MACE-MPA-0 (machine-learned potential) predicts that Zn2Al3GaO8 (zinc aluminum gallium oxide) (R-3m, No. 166) has a polycrystalline shear wave velocity of 4.322 km/s and a Debye temperature from elastic wave velocities of 665.5 K.
PET-OMat-S (machine-learned potential) predicts that Ag2In2Se3S (C2, No. 5) has a polycrystalline shear wave velocity of 1.672 km/s and a Debye temperature from elastic wave velocities of 184.5 K.